{"compound": "isolated neutral Ti–Zn diatomic system", "system": "lowest electronic state found, head-on collision, by centre-of-mass energy", "method": "scalar-relativistic Hartree-Fock", "remark": "not checked against measurements", "distance of closest approach (at 3000 eV) [Å]": 0.3593}
{"compound": "the gas-phase dissociative ionization e⁻ + AlEtCl → AlEt⁺ + Cl + 2 e⁻", "method": "PBE0-D3(BJ)//ωB97X-D3(BJ)", "remark": "not checked against measurements", "thermochemical threshold energy at 0 K [eV]": 11.12}